[GGA-PBE] rutile GeO2, +2.25% biaxial strain in the (001) plane: strain perpendicular to the (001) plane = -1.239 %
[GGA-PBEsol] tetragonal ordered Hf0.5Ti0.5O2 in P-421m, #113, +1.2% biaxial strain in the (001) plane: strain perpendicular to the (001) plane = -0.705 %
[GGA-PBEsol] D023 ZrAl3 in I4/mmm, +1% biaxial strain in the (001) plane: strain perpendicular to the (001) plane = -0.442 %
[GGA-PBE] tetragonal ZrHfGe2O8 in I-4, #82, +3% biaxial strain in the (001) plane: strain perpendicular to the (001) plane = -2.422 %
[GGA-PBE] tetragonal FeLi2Te2 in P-4m2, #115, +0.5% biaxial strain in the (001) plane (remark: not the ground state): strain perpendicular to the (001) plane = -0.471 %
[GGA-PBEsol] β-MnO2 in P42/mnm, -0.5% biaxial strain in the (001) plane: strain perpendicular to the (001) plane = 0.368 %
[GGA-PBE] tetragonal TaZrC2 in P4/mmm, #123, -0.8% biaxial strain in the (001) plane: strain perpendicular to the (001) plane = 0.308 %
[r²SCAN] Ti2Ru3RhAl2 in P4/mmm, -2% biaxial strain in the (001) plane: strain perpendicular to the (001) plane = 1.413 %
[GGA-PBEsol] tetragonal Ni2KSe2 in I4/mmm, #139, +1% biaxial strain in the (001) plane: strain perpendicular to the (001) plane = -1.455 %
[PBE+D3(BJ)] tetragonal CdTeMoO6 in P-421m, #113, +1% biaxial strain in the (001) plane: strain perpendicular to the (001) plane = -0.733 %
[DFT-LDA] rutile WO2 in P42/mnm, #136, +3% biaxial strain in the (001) plane: strain perpendicular to the (001) plane = -1.530 %
[r²SCAN] tetragonal TlAuSe2 in I-4m2, #119, -0.5% biaxial strain in the (001) plane: strain perpendicular to the (001) plane = 0.637 %
[GGA-PBEsol] cubic Cu2O in Pn-3m, #224, -1.2% biaxial strain in the (001) plane (remark: doubtful): strain perpendicular to the (001) plane = 2.200 %
[GGA-PBE] tetragonal ordered Ta0.5Nb0.5 in P4/nmm, #129, -3% biaxial strain in the (001) plane: strain perpendicular to the (001) plane = 3.628 %
[GGA-PBE] FePtNi3 in I4mm, +1% biaxial strain in the (001) plane: strain perpendicular to the (001) plane = -1.317 %
[GGA-PBE] SnP in I4mm, -2% biaxial strain in the (001) plane: strain perpendicular to the (001) plane = 1.679 %
[r²SCAN] rutile NiF2 in P42/mnm, -1.6% biaxial strain in the (001) plane: strain perpendicular to the (001) plane = 1.414 %
[GGA-PBEsol] tetragonal NbInBa2O6 in P4/mmm, #123, +3% biaxial strain in the (001) plane: strain perpendicular to the (001) plane = -1.872 %
[GGA-PBEsol] tetragonal Hf2ZrBa3O9 in P4/mmm, #123, +0.5% biaxial strain in the (001) plane: strain perpendicular to the (001) plane = -0.241 %
[DFT-LDA] YSiGeNbS8 in I-4m2, -2% biaxial strain in the (001) plane: strain perpendicular to the (001) plane = 1.101 %
[GGA-PBE] Mg2SSe in P-4m2, +1.2% biaxial strain in the (001) plane: strain perpendicular to the (001) plane = -1.702 %
[GGA-PBE] tetragonal Nb3Zr3C2N4 in P4mm, #99, +1.5% biaxial strain in the (001) plane: strain perpendicular to the (001) plane = -0.552 %
[GGA-PBEsol] TlGaBi2 in P4/mmm, +2% biaxial strain in the (001) plane: strain perpendicular to the (001) plane = -2.576 %
[GGA-PBEsol] tetragonal Ga2FeTe4 in P-42m, #111, +3% biaxial strain in the (001) plane (remark: not the ground state): strain perpendicular to the (001) plane = -3.224 %